Computed values

GaCoRhTi (F4̄3m) / EV93 (remark: not the ground state) / density of states within about 0.2 eV of the Fermi level: 0.396 states/eV per atom / mean Fermi velocity: 3.166 10⁵ m/s / spin polarisation near the Fermi level: 91.03 % / largest spin moment on one atom: 0.983 μB
Ac₂SeTeBr₂ (P3̄m1) / SevenNet-l3i5 (machine-learned potential) (remark: without LO-TO splitting) / highest zone-center phonon: 163 cm⁻¹